1. elemental silicon, F interstitial defect neighboring Au on a lattice site (F_i–Au_Si), charge 0, spin 1, about Cs symmetry, nucleus: Si with 4 Si at 2.34 to 2.36 Å, 3.73 Å from the atom with the most spin, mean of 2 alike: r2SCAN on HSE06 geometries (remark: the ground state is unsure; the isotropic part lacks core polarization) ²⁹Si a_iso -17.4 MHz, A_dip(²⁹Si) (A∥ = A_iso + 2A_dip) -2.50 MHz
2. β-trisilicon tetranitride, vacant N site neighboring a C-for-N substitution (VN–CN), charge +1, spin 1/2, on the N site with 3 Si at a mean 1.74 Å and the N site with 3 Si at a mean 1.74 Å, about C1 symmetry, nucleus: Si with 3 N at 1.73 to 1.75 Å and 1 C at 1.85 Å, 1.85 Å from the atom with the most spin: r2SCAN on HSE06 geometries (remark: this charge is never the stable one; the isotropic part lacks core polarization) ²⁹Si a_iso 35.9 MHz, A_dip(²⁹Si) (A∥ = A_iso + 2A_dip) -0.98 MHz
3. 4H-carborundum [P63mc], B interstitial defect (B_i), 4H polytype, charge 0, spin 1/2, about Cs symmetry, nucleus: Si with 4 C at 1.86 to 1.90 Å, 4.38 Å from the atom with the most spin, mean of 2 alike: r2SCAN on HSE06 geometries (remark: this charge is never the stable one; rough, as it's sensitive to the k-mesh; the isotropic part lacks core polarization) ²⁹Si a_iso -13.7 MHz, A_dip(²⁹Si) (A∥ = A_iso + 2A_dip) -1.09 MHz
4. low quartz (silicon(IV) oxide), H interstitial defect neighboring a F interstitial defect (H_i–F_i), charge +1, spin 1/2, about C1 symmetry, nucleus: Si with 4 O at 1.60 to 1.81 Å and 1 F at 1.63 Å, 1.81 Å from the atom with the most spin: HSE06 (remark: HSE06, which gave the structure, may spread the hole too far; the isotropic part lacks core polarization) ²⁹Si a_iso 21.5 MHz, A_dip(²⁹Si) (A∥ = A_iso + 2A_dip) -1.00 MHz